With RPBE, we obtain for the (100) surface plane of Ca3InO (Pm-3m) a nitrogen adsorption energy calculated with the RPBE functional of -0.78 eV.